Formula  Symmetry  Case  Method  Median mean free path of heat-carrying phonons [nm]  Median heat-carrier speed [km/s]  Median lifetime of heat-carrying phonons [ps]
SrGeS2  Pmc21  at 300 K  r2SCAN  17  2.4  6.3
BPS$_{4}$  I222  at 600 K  r2SCAN+rVV10  11  6.8  1.7
KAuO$_{2}$  Pmmm  at 300 K  r2SCAN  18  4.0  4.9
Al$_{2}$V$_{2}$O$_{7}$  C2/c  at 600 K  r2SCAN+U  2.7  3.0  0.94
dolomite-type BaSn(BO$_{3}$)$_{2}$  -  at 600 K  r2SCAN  10  2.6  3.8
Ge$_{2}$S$_{3}$  Pnma  at 300 K  r2SCAN+rVV10  16  2.2  6.6
CdInAsS  R3m  at 600 K  r2SCAN+rVV10  66  2.0  29
Cd$_{3}$Te$_{2}$S  P3m1  at 300 K  r2SCAN+rVV10  72  1.7  44
GdBi2O4I  P4/mmm  at 300 K  r2SCAN  22  1.9  13
Sr$_{2}$Mn$_{3}$Sb$_{2}$O$_{2}$  I4/mmm  at 600 K  r2SCAN  7.0  2.2  3.7
GaAlSe3  Cc  at 600 K  r2SCAN+rVV10  42  2.2  18
Pb$_{15}$TiO$_{17}$  Pmm2  at 300 K  r2SCAN+rVV10  25  1.5  18
NiCr$_{2}$Se$_{4}$  C2/m  at 300 K  r2SCAN  19  2.4  7.9
MgGeN$_{2}$  Cm  at 300 K  r2SCAN  170  4.5  34
BaGdFe$_{2}$O$_{5}$  Pmma  at 300 K  r2SCAN+U  21  2.7  8.3
K$_{2}$O$_{2}$  Cmce  at 300 K  r2SCAN  17  2.6  5.8
euclase (BeAlSiO$_{4}$(OH))  -  at 300 K  r2SCAN  110  5.5  18
orthorhombic As$_{2}$O$_{5}$  -  at 600 K  r2SCAN  6.2  2.8  2.3
In$_{2}$AsP  P$\bar{4}$m2  at 300 K  r2SCAN+rVV10  950  2.4  400
Ba2YTaO6  I4/m  at 300 K  r2SCAN  1.8  2.2  0.86
C49 HfSi2  Cmcm  at 300 K  r2SCAN  73  3.1  23
PdAu$_{2}$F$_{8}$  P2$_{1}$/c  at 600 K  r2SCAN  7.4  1.5  4.7
PbO$_{2}$  C2/m  at 300 K  r2SCAN  43  2.1  18
Ca$_{2}$MgWO$_{6}$  P2$_{1}$/c  at 300 K  r2SCAN  36  3.3  9.9